First-principles data

C14 Laves phase ThTc2
functional: r²SCAN
rms displacement along one axis at 0 K (Th): 0.032 Å
rms displacement along one axis at 0 K (Tc): 0.038 Å

orthorhombic PdSe2 (Pbca)
functional: r²SCAN+rVV10
rms displacement along one axis at 0 K (Pd): 0.042 Å
rms displacement along one axis at 0 K (Se): 0.042 Å

1T-TaSe2 (P-3m1)
functional: r²SCAN+rVV10
rms displacement along one axis at 0 K (Ta): 0.032 Å
rms displacement along one axis at 0 K (Se): 0.038 Å

Cs2S3 (Cmc2_1, no. 36)
functional: r²SCAN+rVV10
rms displacement along one axis at 0 K (Cs): 0.051 Å
rms displacement along one axis at 0 K (S): 0.066 Å

LiAl(CN2)2 (Pbcn, no. 60)
functional: r²SCAN
rms displacement along one axis at 0 K (Li): 0.094 Å
rms displacement along one axis at 0 K (Al): 0.046 Å
rms displacement along one axis at 0 K (C): 0.054 Å
rms displacement along one axis at 0 K (N): 0.059 Å

NdSF (P4/nmm, no. 129)
functional: r²SCAN
rms displacement along one axis at 0 K (Nd): 0.033 Å
rms displacement along one axis at 0 K (S): 0.049 Å
rms displacement along one axis at 0 K (F): 0.060 Å

MgTiRh4Zn2 (P4/mmm, no. 123)
functional: r²SCAN
rms displacement along one axis at 0 K (Mg): 0.051 Å
rms displacement along one axis at 0 K (Ti): 0.043 Å
rms displacement along one axis at 0 K (Rh): 0.035 Å
rms displacement along one axis at 0 K (Zn): 0.040 Å

NaSi2N3 (Cmc2_1, no. 36)
functional: r²SCAN
rms displacement along one axis at 0 K (Na): 0.059 Å
rms displacement along one axis at 0 K (Si): 0.038 Å
rms displacement along one axis at 0 K (N): 0.050 Å

SrCuScTe2Se (Cmcm, no. 63)
functional: r²SCAN+rVV10
rms displacement along one axis at 0 K (Sr): 0.046 Å
rms displacement along one axis at 0 K (Cu): 0.053 Å
rms displacement along one axis at 0 K (Sc): 0.050 Å
rms displacement along one axis at 0 K (Te): 0.038 Å
rms displacement along one axis at 0 K (Se): 0.042 Å

Ba3(VO)2(PO4)4 (P-1, no. 2)
functional: r²SCAN
rms displacement along one axis at 0 K (Ba): 0.041 Å
rms displacement along one axis at 0 K (V): 0.040 Å
rms displacement along one axis at 0 K (P): 0.042 Å
rms displacement along one axis at 0 K (O): 0.062 Å

Ba3MgRhO6 (R-3c)
functional: r²SCAN
rms displacement along one axis at 0 K (Ba): 0.035 Å
rms displacement along one axis at 0 K (Mg): 0.054 Å
rms displacement along one axis at 0 K (Rh): 0.031 Å
rms displacement along one axis at 0 K (O): 0.059 Å

AgMg2InSe4 (Cm, no. 8)
functional: r²SCAN+rVV10
rms displacement along one axis at 0 K (Ag): 0.060 Å
rms displacement along one axis at 0 K (Mg): 0.063 Å
rms displacement along one axis at 0 K (In): 0.045 Å
rms displacement along one axis at 0 K (Se): 0.048 Å

DyPS4 (I4_1/acd, no. 142)
functional: r²SCAN
rms displacement along one axis at 0 K (Dy): 0.037 Å
rms displacement along one axis at 0 K (P): 0.046 Å
rms displacement along one axis at 0 K (S): 0.055 Å

Na2Zn2O3 (P4_32_12, no. 96)
functional: r²SCAN
rms displacement along one axis at 0 K (Na): 0.065 Å
rms displacement along one axis at 0 K (Zn): 0.043 Å
rms displacement along one axis at 0 K (O): 0.061 Å

Bi4GeTe6S (P-3m1, no. 164)
functional: r²SCAN+rVV10
rms displacement along one axis at 0 K (Bi): 0.038 Å
rms displacement along one axis at 0 K (Ge): 0.054 Å
rms displacement along one axis at 0 K (Te): 0.040 Å
rms displacement along one axis at 0 K (S): 0.060 Å

Cs3Re3S4I4 (Fm-3m, no. 225)
functional: r²SCAN+rVV10
rms displacement along one axis at 0 K (Cs): 0.053 Å
rms displacement along one axis at 0 K (Re): 0.030 Å
rms displacement along one axis at 0 K (S): 0.050 Å
rms displacement along one axis at 0 K (I): 0.050 Å

Li2MgBr4 (Cmmm)
functional: r²SCAN
rms displacement along one axis at 0 K (Li): 0.114 Å
rms displacement along one axis at 0 K (Mg): 0.063 Å
rms displacement along one axis at 0 K (Br): 0.050 Å

Rb2NaVF6 (R-3m, no. 166)
functional: r²SCAN+U
rms displacement along one axis at 0 K (Rb): 0.049 Å
rms displacement along one axis at 0 K (Na): 0.061 Å
rms displacement along one axis at 0 K (V): 0.041 Å
rms displacement along one axis at 0 K (F): 0.069 Å

C12H22N2O2S2 (P-1, no. 2)
functional: r²SCAN+rVV10
rms displacement along one axis at 0 K (C): 0.071 Å
rms displacement along one axis at 0 K (H): 0.144 Å
rms displacement along one axis at 0 K (O): 0.081 Å
rms displacement along one axis at 0 K (N): 0.066 Å
rms displacement along one axis at 0 K (S): 0.070 Å

Li6Sr3Nb2O11 (Pmma, no. 51)
functional: r²SCAN
rms displacement along one axis at 0 K (Li): 0.084 Å
rms displacement along one axis at 0 K (Sr): 0.039 Å
rms displacement along one axis at 0 K (Nb): 0.033 Å
rms displacement along one axis at 0 K (O): 0.058 Å

marcasite-type CrSb2
functional: r²SCAN
rms displacement along one axis at 0 K (Cr): 0.043 Å
rms displacement along one axis at 0 K (Sb): 0.037 Å

Ga8BiAs7 (F-43m, no. 216)
functional: r²SCAN
rms displacement along one axis at 0 K (Ga): 0.044 Å
rms displacement along one axis at 0 K (Bi): 0.034 Å
rms displacement along one axis at 0 K (As): 0.041 Å

FeScF6 (R-3, no. 148)
functional: r²SCAN+U
rms displacement along one axis at 0 K (Fe): 0.040 Å
rms displacement along one axis at 0 K (Sc): 0.042 Å
rms displacement along one axis at 0 K (F): 0.067 Å

Gd2NBr3 (P-1)
functional: r²SCAN+rVV10
rms displacement along one axis at 0 K (Gd): 0.035 Å
rms displacement along one axis at 0 K (N): 0.055 Å
rms displacement along one axis at 0 K (Br): 0.050 Å

BiOF (Pnma, no. 62)
functional: r²SCAN+rVV10
rms displacement along one axis at 0 K (Bi): 0.031 Å
rms displacement along one axis at 0 K (O): 0.057 Å
rms displacement along one axis at 0 K (F): 0.073 Å

Ba2Mg3H10 (C2/m, no. 12)
functional: r²SCAN
rms displacement along one axis at 0 K (Ba): 0.040 Å
rms displacement along one axis at 0 K (Mg): 0.059 Å
rms displacement along one axis at 0 K (H): 0.146 Å

Mn3AuN (Pm-3m)
functional: r²SCAN
rms displacement along one axis at 0 K (Mn): 0.041 Å
rms displacement along one axis at 0 K (Au): 0.031 Å
rms displacement along one axis at 0 K (N): 0.050 Å

Rb3Se2S (P-62m, no. 189)
functional: r²SCAN+rVV10
rms displacement along one axis at 0 K (Rb): 0.055 Å
rms displacement along one axis at 0 K (Se): 0.054 Å
rms displacement along one axis at 0 K (S): 0.066 Å

ZnTiTeO6 (P-31c, no. 163)
functional: r²SCAN
rms displacement along one axis at 0 K (Zn): 0.047 Å
rms displacement along one axis at 0 K (Ti): 0.042 Å
rms displacement along one axis at 0 K (Te): 0.030 Å
rms displacement along one axis at 0 K (O): 0.053 Å

BaTh(PO4)2 (C2/c)
functional: r²SCAN
rms displacement along one axis at 0 K (Ba): 0.043 Å
rms displacement along one axis at 0 K (Th): 0.030 Å
rms displacement along one axis at 0 K (P): 0.041 Å
rms displacement along one axis at 0 K (O): 0.060 Å

La3MnAlS7 (P6_3, no. 173)
functional: r²SCAN
rms displacement along one axis at 0 K (La): 0.038 Å
rms displacement along one axis at 0 K (Mn): 0.050 Å
rms displacement along one axis at 0 K (Al): 0.051 Å
rms displacement along one axis at 0 K (S): 0.053 Å

AgCuIn2Se4 (I-4, no. 82)
functional: r²SCAN+rVV10
rms displacement along one axis at 0 K (Ag): 0.055 Å
rms displacement along one axis at 0 K (Cu): 0.056 Å
rms displacement along one axis at 0 K (In): 0.043 Å
rms displacement along one axis at 0 K (Se): 0.045 Å